Computed values

Formula, Space group, Case, Method, Remark, Result
amorphous In-Ga-Zn oxide (In:Ga:Zn = 1:3:2), -, "Ga atom (neighbours O at 1.88, 1.92, 1.93 and 1.96 Å; nearest metal Ga at 2.87 Å; 1.7 Å from the defect) at an O vacancy (charge +1; the missing O was bonded to 2 Ga and 1 Zn; nearest metals Ga at 1.7 Å, Ga at 1.7 Å, Zn at 2.6 Å, Ga at 3.3 Å and Zn at 3.5 Å)", HSE06 on r2SCAN geometries, a learned potential made the glass; this form is never the stable one in HSE06, s-projected atomic spin population (PAW sphere) 0.017 electrons; p spin population ρp inside the atom's PAW sphere 0.022 electrons; atomic d spin population ρd within the PAW radius 0.012 electrons
dissociation of adsorbed NO into adsorbed N and O on Ru(10-15), -, -, harmonic transition-state theory on optB88-vdW//rev-vdW-DF2, the same calculation in rev-vdW-DF2 missed its lab check on barriers, "log10 k_fwd (s⁻¹) at 200 °C 12.8; log10 k_fwd (s⁻¹) at 300 °C 12.8; log10 k_fwd (s⁻¹) at 400 °C 12.9; log10 of the site-normalized backward rate constant in s⁻¹ at unit coverages, 300 °C -5.8"
H-H bond scission in adsorbed H2 to give 2 H* on Rh(211) precovered by 15.0 H nm⁻², -, 1.07 nm² surface supercell, r2SCAN+rVV10//rev-vdW-DF2, the same calculation in rev-vdW-DF2 missed its lab check on clean surfaces' barriers; getting through the layer probably has a higher barrier; the slab's lower magnetic state isn't used; it binds differently on the clean surface; the top lies below the separated reactants or products, "change in transition-state energy from the clean surface, with both energies relative to the gas 0.46 eV"
Sn2Ni4Sr, I4/mcm, r²SCAN geometry, LAK + Boltzmann transport with a constant mean free path, not checked against measurements, "orbital MR (B ⊥ I, Bλ = 100 T nm, three-axis average) 3.4 %; orbital MR (B ⊥ I, Bλ = 1000 T nm, three-axis average) 56 %; orbital contribution to the longitudinal magnetoresistance at Bλ = 100 T nm, averaged over x, y and z 1.7 %; orbital contribution to the longitudinal magnetoresistance at Bλ = 1000 T nm, averaged over x, y and z 26 %"
"wurtzite AlN alloyed with Mg and Hf at 25% and 25% of the cation sites, respectively", -, "cell and ions relaxed to zero stress, single Al24Mg12Hf12N48 SQS cell", r2SCAN+rVV10, not checked against measurements, a lattice parameter 3.319 Å; lattice constant c 4.993 Å
gaseous VS2, -, name: vanadium disulfide, ωB97X-D3(BJ), -, zero-point energy 0.087 eV
zinc-blende AlP, F-43m, Na on Al's site, HSE06 hybrid DFT, -, nearest-neighbor Na-P distance (charge state -2) 2.54 Å; displacement of Na from the lattice site in charge state -2 0.02 Å
reaction SiHClI2(g) + e⁻ → SiHI2(g) + Cl⁻(g), -, -, B2GP-PLYP-D3(BJ)//ωB97X-D3(BJ), not checked against measurements, thermodynamic threshold (T = 0 K) 0.88 eV